Simulation summary

HSE06 hybrid DFT run on InSb [P42/mnm], (100) surface, 11.9 Å film finished: ionization potential (IP) = 5.00 eV [lab value: InSb (F-43m): ionisation energy 4.8 eV (photoemission threshold)]
HSE06 hybrid DFT run on LiSnBr3(11-20) surface [No. 161], 10.8 Å film finished: ionization potential (IP) = 6.82 eV
optPBE-vdW run on Cd4AsSe2I [I-42m], (100) surface, 15.6 Å film finished: ionization potential (IP) = 5.21 eV
r2SCAN meta-GGA run on SrSiAs2, (110) thin film, about 10 Å thick (on the ordered crystal's own axes) finished: ionization potential (IP) = 4.43 eV
GGA-PBEsol run on MgY2Te4(110) surface [No. 12], 12.2 Å film finished: ionization potential (IP) = 5.23 eV
GGA-PBEsol run on AgTlS(010) surface [No. 62], 4.3 Å film finished: ionization potential (IP) = 4.31 eV
r2SCAN meta-GGA run on HgZn2S2Te [Imm2], (100) surface, 6.0 Å film finished: ionization potential (IP) = 5.73 eV
r2SCAN meta-GGA run on MoO2(311) surface [No. 225], 8.9 Å film finished: ionization potential (IP) = 4.89 eV